DFT results

titanium disilicide (Fddd), Au_Si; RPBE on r²SCAN geometries (remark: not checked against measurements); solution energy (against bulk Au and bulk Si) 1.62 eV
additional nickel atom in the amorphous SiO2 matrix, charge 0, mean over cells' lowest sites; r²SCAN+rVV10 on r²SCAN geometries (remark: not checked against measurements; a learned potential made the glass); solution energy (against bulk Ni) 3.15 eV; solution energy (against a free Ni atom) -1.70 eV
organosilicate glass (SiCOH) with two methyl groups to three Si (modelled as Si27C18O45H54), one Cl2 molecule, at one cell's lowest site, centred 2.87 Å from the nearest atom of the undisturbed glass, closest contact Cl to O 2.72 Å; r²SCAN on r²SCAN+rVV10 geometries (remark: not checked against measurements; the glass is a bond-switching model; for the intact gas, which may also react with the glass); solution energy (from the free gas, negative if bound) -0.17 eV
amorphous SiO2, one CH4 molecule, at one cell's lowest site, centred 3 Å from the nearest atom of the undisturbed glass, closest contact H to O 2.44 Å; rev-vdW-DF2 on r²SCAN+rVV10 geometries (remark: not checked against measurements; a learned potential made the glass); solution energy (from the free gas, negative if bound) -0.19 eV
an extra Cd atom in organosilicate glass (SiCOH) with CH2 as a quarter of its bridges, charge 0, mean over cells' lowest sites; HSE06 on r²SCAN geometries (remark: not checked against measurements; the glass is a bond-switching model); solution energy (against a free Cd atom) 0.06 eV
an extra Rh atom in hydrogenated amorphous silicon nitride (SiN:H) with 20% H, charge +2, Fermi level at mid-gap, mean over cells' lowest sites; DD-PBE0 on r²SCAN geometries (remark: not checked against measurements; the glass is a bond-switching model; the glass settled further in some cells; the guest binds to a flaw of the glass in some cells); solution energy (against a free Rh atom) -1.26 eV
copper dialuminide (I4/mcm), Ti_Cu; optB86b-vdW on r²SCAN geometries (remark: not checked against measurements); solution energy (against bulk Ti and bulk Cu) 1.10 eV
titanium aluminide (P4/mmm), O_i, most stable site, O next to 1 Al and 4 Ti, O taken from H2O with release of H2; PBEsol on rescaled r²SCAN geometries (remark: not checked against measurements; run without spin, though r2SCAN would give the crystal moments); solution energy (without zero-point energy) -1.09 eV; solution energy (with zero-point energy from r2SCAN) -1.31 eV
additional bismuth atom in the amorphous Al2O3 matrix, charge +2, Fermi level at mid-gap, mean over cells' lowest sites; DD-PBE0 on r²SCAN geometries (remark: not checked against measurements; a learned potential made the glass); solution energy (against a free Bi atom) 0.32 eV
non-crystalline sp² BN, one Xe atom, at one cell's lowest site, centred 2.82 Å from the nearest atom of the undisturbed glass, closest contact Xe to N 3.09 Å; rev-vdW-DF2 on r²SCAN+rVV10 geometries (remark: not checked against measurements; the glass is a bond-switching model); solution energy (from the free gas, negative if bound) 0.38 eV
molybdenum disilicide (I4/mmm), Al_Mo, rich limits set by the pure elements or spontaneous vacancies, ignoring other compounds; RPBE on r²SCAN geometries (remark: not checked against measurements; may not be converged with the cell's size); solution energy (Mo-rich, Al from bulk Al) 3.44 eV; solution energy (Si-rich, Al from bulk Al) 2.06 eV
extra Al atom in fluorosilicate glass (SiOF) with 7% F, charge +3, Fermi level at mid-gap, mean over cells' lowest sites; PBEsol on r²SCAN geometries (remark: not checked against measurements; the glass is a bond-switching model); solution energy (against bulk Al) 4.27 eV; solution energy (against a free Al atom) 0.46 eV